Computed values

Calculations on AlTeBr (space group C2/m) with r²SCAN+rVV10 yield a distance to the next valence band of 0.02 eV. With r²SCAN+rVV10, we obtain for Cu₆NbWTe₈ (space group P4̄m2) a plasma frequency of 1.14 eV, a rms Fermi velocity of 1.96 ×10⁵ m/s, a resistivity times mean free path of 80.6 ×10⁻¹⁶ Ω m², a lowest plasma frequency of 1.04 eV, a highest plasma frequency of 1.34 eV and a resistivity times mean free path along best axis of 61.6 ×10⁻¹⁶ Ω m². With r2SCAN, we obtain for KNaAmTaO5 (space group P4/nmm) a hole mass (in the ab plane) of 12 m_e. With r2SCAN, we obtain for Dy₄Ni₁₀Ga₂₁ (space group C2/m) a states at the Fermi level of 0.28 per eV per atom.